Calculated properties

formula & space group & system & method & remark & result \\
\hline
ordered Mg$_{0.25}$Cd$_{0.75}$SnO$_2$ & P3m1 & - & DFT-PBEsol & - & m$_h$* (harmonic average over directions) 0.922 m₀ \\
strontium titanium tin oxide (Sr$_2$TiSnO$_6$) & P4/mmm & - & optB88-vdW & doubtful & m$_h$* (harmonic average over directions) 1.145 m₀ \\
AgBiNH & R3m & - & vdW-DF & - & m$_h$* (harmonic average over directions) 0.598 m₀ \\
Sc$_2$O$_2$Se & I4/mmm & under 5 GPa & DFT-PBE & - & m$_h$* (harmonic average over directions) 0.478 m₀ \\
cubic RbPbBr$_3$ & - & under 4 GPa & SCAN & - & m$_h$* (harmonic average over directions) 0.095 m₀ \\
K$_4$PbCSe & R3m & - & PBE+D3 & doubtful & m$_h$* (harmonic average over directions) 2.583 m₀ \\
ordered Sr$_{0.5}$Ca$_{0.5}$SnO$_3$ & Fm-3m & under 2.5 GPa & DFT-PBE & doubtful & m$_h$* (harmonic average over directions) 0.986 m₀ \\
titanium ruthenium telluride (TiRuTe) & F-43m & +4.5% (111) biaxial strain, out-of-plane dimension fixed & DFT-r2SCAN & - & m$_h$* (harmonic average over directions) 0.508 m₀; total energy per atom referenced to zero strain 72.98 meV per atom; average of the two in-plane principal stresses (tension taken as positive) 12.49 GPa \\
ordered LiGa$_{0.5}$Al$_{0.5}$O$_2$ & C2/m & - & rSCAN & doubtful & m$_h$* (harmonic average over directions) 1.170 m₀ \\
hafnium zirconium tin oxide (HfZr$_2$SnO$_8$) & Amm2 & - & DFT-PBEsol & - & m$_h$* (harmonic average over directions) 1.493 m₀ \\
Pb2OS & P-4m2 & - & r²SCAN+rVV10 & - & m$_h$* (harmonic average over directions) 0.692 m₀ \\
GaAl2N3 & Cm & +1.5% biaxial strain in the (010) plane & DFT (LDA) & - & m$_h$* (harmonic average over directions) 0.700 m₀ \\